Simulation summary

- ZnTe in P6422, +0.75% uniaxial strain along [0001]: PBEsol calculated band-gap energy 0.5 eV [experimental value: unstrained ZnTe (zincblende, F-43m): band gap = 2.28 eV (300 K)]
- Ge1 Ni2 Ru2 Si3 Sr2 in C2, -1.5% isotropic strain within the (001) plane: HSE12s+SOC calculated band-gap energy 0.0 eV
- Au1 Cs1 K1 P1 in P21/m, at a pressure of 1 GPa: mBJ calculated band-gap energy 1.4 eV
- chalcopyrite CuBSe2 in I-42d, +3% strain applied along the [110] axis: RS-DDH calculated band-gap energy 2.1 eV
- Al6 As1 P3 Sb2 in P3m1, under uniaxial strain of +1% in the [0001] direction, other dimensions fixed: HSE06 calculated band-gap energy 0.8 eV
- Ga1 Ni2 Zn1 in P63/mmc: HSE06 calculated band-gap energy 0.0 eV
- HfGeO4 in Cmmm, +3% biaxial strain in the (001) plane: GW (G₀W₀@r2SCAN) calculated band-gap energy 3.6 eV
- NiRh2Ga3 in P4/mmm, on the lattice of IrRh2Ga3: PBEsol calculated band-gap energy 0.0 eV
- Br2 F1 La1 in P63/mmc: HSE06+D3 calculated band-gap energy 5.1 eV
- ordered GaSe1.75S0.25 in P1: HSE06 calculated band-gap energy 1.5 eV
- Bi1 O4 Y1 in C2/c: DD-r2SCANH calculated band-gap energy 2.7 eV
- S2 Se1 Te1 Zn4 in I-4, +1% isotropic strain within the (100) plane: HSE06 calculated band-gap energy 2.5 eV